MgAu2 [I4/mmm]
functional: r2SCAN
theoretical band gap: 0.00 eV

MnAlCr4S8 [F-43m]
functional: r2SCAN
colour CIELAB (L*): 61
colour CIELAB (a*): -3
colour CIELAB (b*): -2
colour CIELAB (C*): 4

KAgPaTe3 [Cmcm]
functional: HSE06
theoretical least direct gap: 1.99 eV

GdHg3 [P63/mmc]
functional: r2SCAN
reflectance (450 nm): 57 %
reflectance (550 nm): 62 %
reflectance (633 nm): 64 %
reflectance (650 nm): 66 %